Computed values

compound  system  method  remark  result
Al-doped InGaZnO4 (R3m, 6.25% of In sites, 7.7×10²⁰ cm⁻³)  crystal with Ga and Zn in separate layers, periodic array of neutral dopants, at the undoped r2SCAN lattice, no spin-orbit coupling  TASK on r2SCAN geometries  not checked against measurements  ratio of free-carrier concentration in the host bands to dopant concentration 0.00
ZnO:S (P63mc, [S] = 2.6×10²¹ cm⁻³, 6.25% of O sites)  periodic array of neutral dopants, at the undoped r2SCAN lattice, no spin-orbit coupling  HSE06 on r2SCAN geometries  not checked against measurements  ratio of free-carrier concentration in the host bands to dopant concentration 0.00; computed band gap E_g of the undoped host 2.514 eV; computed occupied–unoccupied gap of the doped cell on the sampled k-grid 2.180 eV
heavily titanium-doped SnO2 (P42/mnm) with 3.12% tin-site substitution (8.6×10²⁰ cm⁻³)  periodic array of neutral dopants, at the undoped r2SCAN lattice, no spin-orbit coupling  r2SCAN  not checked against measurements  ratio of free-carrier concentration in the host bands to dopant concentration 0.00
4H-SiC (P63mc) with Sn on 0.781% of the C sites (3.8×10²⁰ cm⁻³)  periodic array of neutral dopants, site beside 4 Si (hexagonal), at the undoped r2SCAN lattice, site symmetry 3m, no spin-orbit coupling  r2SCAN  not checked against measurements; another form is close in energy, and other methods may prefer it  ratio of free-carrier concentration in the host bands to dopant concentration 0.00
SnO2:Hf (P42/mnm, 6.25% of the Sn sublattice, [Hf] = 1.7×10²¹ cm⁻³)  periodic array of neutral dopants, at the undoped r2SCAN lattice, no spin-orbit coupling  TASK on r2SCAN geometries  not checked against measurements  ratio of free-carrier concentration in the host bands to dopant concentration 0.00
Si-site-doped SiGe (F-43m) with 2.2×10²⁰ Sn atoms per cm³ (0.926% of that sublattice)  ordered alloy, periodic array of neutral dopants, at the undoped r2SCAN lattice, no spin-orbit coupling  LAK on r2SCAN geometries  not checked against measurements  ratio of free-carrier concentration in the host bands to dopant concentration 0.00
P-site-doped InP (F-43m) with 3.1×10²⁰ Bi atoms per cm³ (1.56% of that sublattice)  periodic array of neutral dopants, at the undoped r2SCAN+rVV10 lattice, no spin-orbit coupling  r2SCAN  not checked against measurements  ratio of free-carrier concentration in the host bands to dopant concentration 0.00
Ge-site-doped SiGe (F-43m) with 7.3×10²⁰ N atoms per cm³ (3.12% of that sublattice)  ordered alloy, periodic array of neutral dopants, at the undoped r2SCAN lattice, site symmetry 3m, no spin-orbit coupling  HSE06 on r2SCAN geometries  not checked against measurements; one dopant per cell can't show mixed charge states  ratio of free-carrier concentration in the host bands to dopant concentration 0.00
3C-SiC:N (F-43m, [N] = 1.5×10²¹ cm⁻³, 3.12% of Si sites)  periodic array of neutral dopants, at the undoped r2SCAN lattice, site symmetry 3m, no spin-orbit coupling  r2SCAN  not checked against measurements; one dopant per cell can't show mixed charge states  ratio of free-carrier concentration in the host bands to dopant concentration 0.00
heavily Sn-doped Si3Ge (P-4m2) with 2.08% substitution on the Ge sublattice (2.5×10²⁰ cm⁻³)  ordered alloy, periodic array of neutral dopants, at the undoped r2SCAN lattice, no spin-orbit coupling  TASK on r2SCAN geometries  not checked against measurements  ratio of free-carrier concentration in the host bands to dopant concentration 0.00
carbon-doped silicon (Fd-3m) with a substitutional dopant concentration of 9.2×10²⁰ cm⁻³ (1.85 at.%)  periodic array of neutral dopants, at the undoped r2SCAN lattice, no spin-orbit coupling  LAK on r2SCAN geometries  not checked against measurements  ratio of free-carrier concentration in the host bands to dopant concentration 0.00
Sb-doped InGaZnO4 (R3m, 6.25% of Ga sites, 7.7×10²⁰ cm⁻³)  crystal with Ga and Zn in separate layers, periodic array of neutral dopants, at the undoped r2SCAN lattice, no spin-orbit coupling  r2SCAN  not checked against measurements; one dopant per cell can't show mixed charge states  ratio of free-carrier concentration in the host bands to dopant concentration 0.00
SnO2:Pb (P42/mnm, 4.17% of the Sn sublattice, [Pb] = 1.1×10²¹ cm⁻³)  periodic array of neutral dopants, at the undoped r2SCAN lattice, no spin-orbit coupling  HSE06 on r2SCAN geometries  not checked against measurements  ratio of free-carrier concentration in the host bands to dopant concentration 0.00; computed band gap E_g of the undoped host 2.828 eV; computed occupied–unoccupied gap of the doped cell on the sampled k-grid 2.717 eV
rhombohedral InGaZnO4 (R3m) with B substituting for 25% of the Ga (3.1×10²¹ dopants per cm³)  crystal with Ga and Zn in separate layers, periodic array of neutral dopants, at the undoped r2SCAN lattice, site symmetry 3m, no spin-orbit coupling  LAK on r2SCAN geometries  not checked against measurements  ratio of free-carrier concentration in the host bands to dopant concentration 0.00
Y-substituted In2O3 (Ia-3, 6.25% of the In sublattice, dopant concentration 1.9×10²¹ cm⁻³)  periodic array of neutral dopants, site beside 6 O, at the undoped r2SCAN lattice, site symmetry 2, no spin-orbit coupling  LAK on r2SCAN geometries  not checked against measurements; another form is close in energy, and other methods may prefer it  ratio of free-carrier concentration in the host bands to dopant concentration 0.00
InAs (F-43m) with Bi on 1.56% of the As sites (2.8×10²⁰ cm⁻³)  periodic array of neutral dopants, at the undoped r2SCAN+rVV10 lattice, no spin-orbit coupling  TASK on r2SCAN geometries  not checked against measurements  ratio of free-carrier concentration in the host bands to dopant concentration 0.00
Ca-doped InGaZnO4 (R3m, 6.25% of Zn sites, 7.7×10²⁰ cm⁻³)  crystal with Ga and Zn in separate layers, periodic array of neutral dopants, at the undoped r2SCAN lattice, no spin-orbit coupling  r2SCAN  not checked against measurements  ratio of free-carrier concentration in the host bands to dopant concentration 0.00
C-substituted Si3Ge (P-4m2, 12.5% of the Ge sublattice, dopant concentration 1.5×10²¹ cm⁻³)  ordered alloy, periodic array of neutral dopants, at the undoped r2SCAN lattice, no spin-orbit coupling  LAK on r2SCAN geometries  not checked against measurements  ratio of free-carrier concentration in the host bands to dopant concentration 0.00
In2O3 (Ia-3) with Sc on 6.25% of the In sites (1.9×10²¹ cm⁻³)  periodic array of neutral dopants, site beside 6 O, at the undoped r2SCAN lattice, site symmetry 2, no spin-orbit coupling  TASK on r2SCAN geometries  not checked against measurements; another form is close in energy, and other methods may prefer it  ratio of free-carrier concentration in the host bands to dopant concentration 0.00
rhombohedral InGaZnO4 (R3m) with Y substituting for 25% of the In (3.1×10²¹ dopants per cm³)  crystal with Ga and Zn in separate layers, periodic array of neutral dopants, at the undoped r2SCAN lattice, no spin-orbit coupling  r2SCAN  not checked against measurements  ratio of free-carrier concentration in the host bands to dopant concentration 0.00
SiGe (F-43m) with N on 3.12% of the Si sites (7.3×10²⁰ cm⁻³)  ordered alloy, periodic array of neutral dopants, at the undoped r2SCAN lattice, no spin-orbit coupling  HSE06 on r2SCAN geometries  not checked against measurements; one dopant per cell can't show mixed charge states  ratio of free-carrier concentration in the host bands to dopant concentration 0.00
InGaZnO4 (R3m) with Tl on 25% of the In sites (3.1×10²¹ cm⁻³)  crystal with Ga and Zn in separate layers, periodic array of neutral dopants, at the undoped r2SCAN lattice, no spin-orbit coupling  r2SCAN  not checked against measurements  ratio of free-carrier concentration in the host bands to dopant concentration 0.00
P63mc 4H-SiC with 6.25% Sb occupancy of the C sublattice (3.0×10²¹ cm⁻³)  periodic array of neutral dopants, site beside 4 Si (hexagonal), at the undoped r2SCAN lattice, site symmetry 3m, no spin-orbit coupling  TASK on r2SCAN geometries  not checked against measurements; another form is close in energy, and other methods may prefer it; one dopant per cell can't show mixed charge states  ratio of free-carrier concentration in the host bands to dopant concentration 0.00
Lu-substituted In2O3 (Ia-3, 6.25% of the In sublattice, dopant concentration 1.9×10²¹ cm⁻³)  periodic array of neutral dopants, site beside 6 O, at the undoped r2SCAN lattice, site symmetry 2, no spin-orbit coupling  TASK on r2SCAN geometries  not checked against measurements; another form is close in energy, and other methods may prefer it  ratio of free-carrier concentration in the host bands to dopant concentration 0.00
Sn-substituted Si3Ge (P-4m2, 4.17% of the Si sublattice, dopant concentration 1.5×10²¹ cm⁻³)  ordered alloy, periodic array of neutral dopants, site beside 2 Si and 2 Ge, at the undoped r2SCAN lattice, site symmetry mm2, no spin-orbit coupling  HSE06 on r2SCAN geometries  not checked against measurements; another form is close in energy, and other methods may prefer it  ratio of free-carrier concentration in the host bands to dopant concentration 0.00; computed occupied–unoccupied gap of the doped cell on the sampled k-grid 0.821 eV
Ga-site-doped GaAs (F-43m) with 8.1×10²⁰ C atoms per cm³ (3.7% of that sublattice)  periodic array of neutral dopants, at the undoped r2SCAN lattice, no spin-orbit coupling  r2SCAN  not checked against measurements; one dopant per cell can't show mixed charge states  ratio of free-carrier concentration in the host bands to dopant concentration 0.00
Mo-doped β-Ga2O3 (C2/m, 8.33% of Ga sites substituted, 3.2×10²¹ cm⁻³)  periodic array of neutral dopants, site beside 6 O, at the undoped r2SCAN lattice, no spin-orbit coupling  LAK on r2SCAN geometries  not checked against measurements; one dopant per cell can't show mixed charge states  ratio of free-carrier concentration in the host bands to dopant concentration 0.00
heavily aluminum-doped GaAs (F-43m, 1.4×10²¹ dopant atoms/cm³ on 6.25% of the gallium sites)  periodic array of neutral dopants, at the undoped r2SCAN lattice, no spin-orbit coupling  LAK on r2SCAN geometries  not checked against measurements  ratio of free-carrier concentration in the host bands to dopant concentration 0.00
3C-SiC:Sn (F-43m, [Sn] = 1.8×10²¹ cm⁻³, 3.7% of C sites)  periodic array of neutral dopants, at the undoped r2SCAN lattice, no spin-orbit coupling  TASK on r2SCAN geometries  not checked against measurements  ratio of free-carrier concentration in the host bands to dopant concentration 0.00
heavily thallium-doped InAs (F-43m, 1.1×10²¹ dopant atoms/cm³ on 6.25% of the indium sites)  periodic array of neutral dopants, at the undoped r2SCAN+rVV10 lattice, no spin-orbit coupling  r2SCAN  not checked against measurements  ratio of free-carrier concentration in the host bands to dopant concentration 0.00
Si (Fd-3m) with Sn on 3.12% of the Si sites (1.5×10²¹ cm⁻³)  periodic array of neutral dopants, at the undoped r2SCAN lattice, no spin-orbit coupling  r2SCAN  not checked against measurements  ratio of free-carrier concentration in the host bands to dopant concentration 0.00
silicon-doped P6₃mc GaN with 2.08% substitution on the nitrogen sublattice (9.2×10²⁰ dopant atoms/cm³)  periodic array of neutral dopants, at the undoped r2SCAN lattice, no spin-orbit coupling  r2SCAN  not checked against measurements; one dopant per cell can't show mixed charge states  ratio of free-carrier concentration in the host bands to dopant concentration 0.00